First-principles data

Calculations on tetragonal FeTiSbO₆ (space group P4₂nm) with r2SCAN+U yield a magnetic moment of 0.00 Bohr magnetons per atom. With r2SCAN+U, we obtain for rhombohedral VMoF₆ (space group R3̄) a magnetic moment of 0.62 Bohr magnetons per atom. Calculations on tetragonal La₂Mo₂O₇ (space group I4₁/a) with r2SCAN+U yield a magnetic moment of 0.36 Bohr magnetons per atom. Calculations on cubic CeO (space group Fm3̄m) with r2SCAN+U yield a magnetic moment of 0.00 Bohr magnetons per atom. With r2SCAN+U, we obtain for Co4Nb2O9 (space group P-3c1) a magnetic moment of 0.00 Bohr magnetons per atom. Calculations on monoclinic In₂Cr₃O₈ (space group C2/m) with r2SCAN+U yield a magnetic moment of 0.00 Bohr magnetons per atom. With DFT (r2SCAN), we obtain for trigonal SrPt₂O₆ (space group P3̄1m) a magnetic moment of 0.00 Bohr magnetons per atom. With r2SCAN+U, we obtain for stillwellite (CeSiBO₅) (space group P3₁) a magnetic moment of 0.12 Bohr magnetons per atom. Calculations on tetragonal Ba₃Fe₂O₆ (space group I4/mmm) with r2SCAN+U yield a magnetic moment of 0.00 Bohr magnetons per atom. Calculations on trigonal Ba₆PtRu₂O₁₂Cl₂ (space group P3̄m1) with DFT (r2SCAN) yield a magnetic moment of 0.00 Bohr magnetons per atom. Calculations on ilmenite CoTiO₃ with r2SCAN+U yield a magnetic moment of 0.00 Bohr magnetons per atom. With r2SCAN+U, we obtain for trigonal ZnMnSnF₆ (space group P3̄1c) a magnetic moment of 0.56 Bohr magnetons per atom. Calculations on monoclinic AgPdF₄ (space group C2/m) with DFT (r2SCAN) yield a magnetic moment of 0.00 Bohr magnetons per atom. With r2SCAN+U, we obtain for rhombohedral Ni₂FePdO₆ (space group R3) a magnetic moment of 0.20 Bohr magnetons per atom. Calculations on cubic Mg₆CoO₈ (space group Fm3̄m) with r2SCAN+U yield a magnetic moment of 0.00 Bohr magnetons per atom. Calculations on monoclinic Ba₂GdMoO₆ (space group C2/m) with r2SCAN+U yield a magnetic moment of 0.00 Bohr magnetons per atom. Calculations on monoclinic Na₃VF₆ with r2SCAN+U yield a magnetic moment of 0.20 Bohr magnetons per atom. Calculations on monoclinic SrMo₃O₆(PO₄)₂ (space group P2₁/m) with r2SCAN+U yield a magnetic moment of 0.00 Bohr magnetons per atom. Calculations on orthorhombic Li₃FeN₂ (space group Ibam) with DFT (r2SCAN) yield a magnetic moment of 0.00 Bohr magnetons per atom. With DFT (r2SCAN), we obtain for rhombohedral Gd₆BiO₁₂ (space group R3̄) a magnetic moment of 2.16 Bohr magnetons per atom. With DFT (r2SCAN), we obtain for La3Rh2 (space group R-3) a magnetic moment of 0.04 Bohr magnetons per atom. With r2SCAN+U, we obtain for trigonal YbCrTeO₆ (space group P3̄1c) a magnetic moment of 0.00 Bohr magnetons per atom. With DFT (r2SCAN), we obtain for orthorhombic TaMnP (space group Pnma) a magnetic moment of 0.00 Bohr magnetons per atom. With r2SCAN+U, we obtain for monoclinic BaMn₃(P₂O₇)₂ (space group P2₁/c) a magnetic moment of 0.23 Bohr magnetons per atom.